- monoclinic Al2 S2 Se3 (space group Cm, no. 8), keeping the In<sub>2</sub>Se<sub>3</sub>S<sub>2</sub> lattice: r2SCAN+D3(BJ) conduction-band effective mass 0.32 m0
- trigonal Al2 As1 In4 P5 (space group P3m1, no. 156), (0001) biaxial strain, ε = -1.6%: HSE06 (remark: doubtful) conduction-band effective mass 0.12 m0
- wolframite-type GaTaO<sub>4</sub>: PBEsol conduction-band effective mass 0.91 m0
- rhombohedral Ag1 Ca2 Cl6 Li1 (space group R3, no. 146), at 0.5 GPa: r2SCAN conduction-band effective mass 0.53 m0
- orthorhombic Mg3 Se2 Te1 (space group Immm, no. 71), (010) biaxial strain, ε = -1%: r2SCAN conduction-band effective mass 0.28 m0
- monoclinic Hf1 K2 Li2 Se4 (space group C2/m, no. 12): HISS (remark: doubtful) conduction-band effective mass 0.47 m0
- tetragonal Pb2 Sn1 Sr1 Te4 (space group P4/mmm, no. 123), under +2.25% shear between [110] and [001]: r2SCAN conduction-band effective mass 0.16 m0
- Cs2AgIrCl6 (space group Fm-3m): SCAN conduction-band effective mass 0.39 m0
- orthorhombic Al1 Ga1 Te3 (space group Cmc2<sub>1</sub>, no. 36): rev-vdW-DF2 conduction-band effective mass 0.23 m0
- CuReO4 (space group I41cd): r2SCAN (remark: doubtful) conduction-band effective mass 6.01 m0
- tetragonal ordered Ga<sub>2</sub>CS<sub>0.5</sub>Se<sub>0.5</sub> (space group I-4, no. 82), keeping the Al<sub>4</sub>C<sub>2</sub>SSe lattice: r2SCAN conduction-band effective mass 0.32 m0
- rhombohedral La2 S1 Te2 (space group R-3m, no. 166), (0001) biaxial strain, ε = +1.5%: r2SCAN+D4 conduction-band effective mass 0.68 m0